First-principles data

tetragonal Zn2GeS4 (I-42m) | HSEsol | net magnetic moment μ 0.0 Bohr magnetons per atom
monoclinic HgCu2GeSe2S2 (C2) | HSE06 | theoretical VBM–CBM gap 0.8 eV